Calculated properties

When the gas-phase insertion TaH3Cp2 + GeH2 → TaH2(GeH3)Cp2 is calculated with ωB97M-V//ωB97X-D3(BJ) (remark: this method missed its lab check on transition metals' reaction enthalpies), the reaction enthalpy at 298 K is -205.6 kJ/mol, the Gibbs energy of reaction at 100 °C and 1 bar is -147.3 kJ/mol, the Gibbs energy of reaction at 200 °C and 1 bar is -131.1 kJ/mol, the Gibbs energy of reaction at 300 °C and 1 bar is -114.9 kJ/mol and the Gibbs energy of reaction at 400 °C and 1 bar is -98.7 kJ/mol.
We ran PBE0-D3(BJ)//ωB97X-D3(BJ) on the gas-phase addition WO2Cl2 + HF → WO(OH)Cl2F (remark: not checked against measurements) and found that its reaction enthalpy at 298 K is -63.1 kJ/mol.
We ran r²SCAN-D4//ωB97X-D3(BJ) on the gas-phase reaction Hf(N(CH3)2)3Cp + cyclo[CH2SiH2CH2SiH2] → Hf(CH2SiH2CH2SiH2(cyclo[CHCHCHCHCH]))(N(CH3)2)3 (second reactant: a molecular model of a carbosilane ring of two Si; surface modeled: a low-k organosilicate) (remark: not checked against measurements) and found that its reaction enthalpy at 298 K is 41.1 kJ/mol.
When the gas-phase ligand exchange Ta((CH3)3CN)(N(CH3)2)3 + Al(CH3)3 → Ta((CH3)3CN)(N(CH3)2)2(CH3) + Al(N(CH3)2)(CH3)2 is calculated with PBE0-D3(BJ)//ωB97X-D3(BJ) (remark: not checked against measurements), the reaction enthalpy at 298 K is 0.5 kJ/mol.
We ran r²SCAN-D4//ωB97X-D3(BJ) on the gas-phase protolysis Ga(CH3O)(CH3)2 + CH3OH → Ga(CH3O)2(CH3) + CH4 and found that its reaction enthalpy at 298 K is -77.9 kJ/mol.
We ran r²SCAN-D4//PBE0-D3(BJ) on the gas-phase reaction CH2CCHCHCHCCH → CHCCHCHCHCCH + H and found that its reaction enthalpy at 298 K is 324.4 kJ/mol.
We ran PBE0-D3(BJ)//ωB97X-D3(BJ) on the gas-phase ligand exchange SiHF3 + AlH3 → SiH2F2 + AlH2F (remark: not checked against measurements) and found that its reaction enthalpy at 298 K is -28.9 kJ/mol.
We ran PBE0-D3(BJ)//ωB97X-D3(BJ) on the gas-phase ligand-exchange reaction SnCl2 + SiH2I2 → SnClI + SiH2ClI (remark: not checked against measurements) and found that its reaction enthalpy at 298 K is -26.4 kJ/mol.